First-principles data

crystal	space group	system	method	remark	result
trigonal InGa₃Te₂Se₂	P3m1	I on the Te site (next to 3 In), 1/8 substitution	PBE+D3(BJ)	-	unit-cell edge length a 3.996 Å; unit-cell parameter c 16.39 Å; mean dopant-site bond length (CN = 3) 2.953 Å; volume change per atom 0.286 %
manganese(II) oxide	-	(001)-oriented slab, thickness ≈ 11 Å	PBEsol	not the ground state	net magnetic moment μ 2.35 Bohr magnetons per atom
tetragonal CuSnO₂	P4mm	two-dimensional (2D) nanosheet, number of layers: 2	LDA	doubtful	WF 5.56 eV
orthorhombic Sn₃CdSeTe₃	Pmmm	-	MACE-MPA-0 (machine-learned potential)	-	mean atomic volume 30.5 Å³/atom